Computed values

crystal & system & theory & remark & result \\
\hline
zinc-blende Ge$_{0.5}$Si$_{0.5}$ & substitutional Nb impurity at the Ge site, chemical potentials referenced to the elemental phases & DFT-HSE06 & a hybrid suits this metal reservoir poorly; not checked against measurements & defect formation energy at mid-gap 2.94 eV; ground-state defect charge for E$_{F}$ − E$_{V}$ = E$_{g}$/2 -1 e; E$_{f}$(q = +1, E$_{F}$ = E$_{VBM}$) 2.98 eV; E$_{f}$(q = 0, E$_{F}$ = E$_{VBM}$) 3.12 eV; E$_{f}$(q = -1, E$_{F}$ = E$_{VBM}$) 3.49 eV \\
amorphous In-Ga-Zn oxide (In:Ga:Zn = 3:1:2) & Zn atom (bonded to 4 O; 3.67 Å from the defect) at an O vacancy (charge +2; the missing O was bonded to 2 In and 2 Zn; nearest metals Zn at 1.9 Å, In at 2.2 Å, In at 2.3 Å, Zn at 2.5 Å and In at 3.6 Å) & HSE06 on r2SCAN geometries & such values missed their lab check; a learned potential made the glass & zinc-67 quadrupolar coupling C_Q -14.7 MHz \\